Computed values

| crystal | symmetry | system | theory | result |
|---|---|---|---|---|
| IrPt | Pmma | on the lattice of CoPt | DFT (PBEsol) | mean NN distance 2.615 angstrom; mean bond length between the Ir site and its 12 nearest neighbours 2.634 angstrom |
| BaSb2O6 | No. 123 | - | MACE-MPA-0 (machine-learned potential) | elastic constant C44 58.71 GPa; Poisson's ratio from the Hill-averaged bulk and shear moduli 0.262; polycrystalline longitudinal sound velocity 6.307 km s⁻¹; polycrystalline shear wave velocity 3.580 km s⁻¹; Θ_D (elastic) 483.6 K |